Calculated properties

amorphous InGaZnO4 (cooled at 270 K/ps), In atom (bonded to 6 O; 3.57 Å from the defect) at interstitial H (charge -1; as H on metal; nearest metals Zn at 1.7 Å, In at 1.8 Å, Ga at 3.0 Å, Zn at 3.0 Å and Ga at 3.5 Å) / DFT (r2SCAN) (remark: not checked against measurements; a learned potential made the glass; usually not the lowest form at this charge; without the cell's charged background, about 0.2 eV higher per unit of positive charge; with the core hole its sign may differ) / In 1s binding energy shift in the initial-state approximation, relative to the In mean in the pristine film 0.09 eV / initial-state ΔBE(In 1s) vs. the same atom without the defect -0.01 eV